Calculated properties

the transition state of the gas-phase protolysis Ga(C2H5)3 + PH3 → Ga(C2H5)2(PH2) + C2H6, singlet path
functional: ωB97X-D3(BJ)
r(Ga–C) for the bond being broken: 2.17 Å
Ga-C Mayer bond order (breaking bond): 0.60
r(H–P) for the bond being broken: 1.76 Å
H-P Mayer bond order (breaking bond): 0.45
r_Ga–P (forming bond): 2.54 Å
MBO of the forming Ga–P bond: 0.48

gas-phase ligand exchange Ga(CH3)3 + Al(N(CH3)2)3 → Ga(N(CH3)2)(CH3)2 + Al(N(CH3)2)2(CH3)
functional: ωB97X-D3(BJ)
Ga–C interatomic distance for the bond that reacts in the first reactant: 1.97 Å
MBO of the reacting Ga–C bond in reactant 1: 1.03
net charge on the Ga atom in reactant 1 by Hirshfeld partitioning: 0.52 e
separation between the Al and N atoms of the second reactant's reacting bond: 1.78 Å
Mayer bond order of the reacting Al-N bond in the second reactant: 1.11
Hirshfeld atomic charge q(Al) in the second reactant: 0.58 e

gas-phase formation of GaH3 and BH2CH2CH3 from GaH2(C2H5) and BH3 via ligand exchange
functional: ωB97X-D3(BJ)
Ga–C interatomic distance for the bond that reacts in the first reactant: 1.97 Å
MBO of the reacting Ga–C bond in reactant 1: 1.01
net charge on the Ga atom in reactant 1 by Hirshfeld partitioning: 0.42 e
separation between the B and H atoms of the second reactant's reacting bond: 1.20 Å
Mayer bond order of the reacting B-H bond in the second reactant: 0.98
Hirshfeld atomic charge q(B) in the second reactant: 0.18 e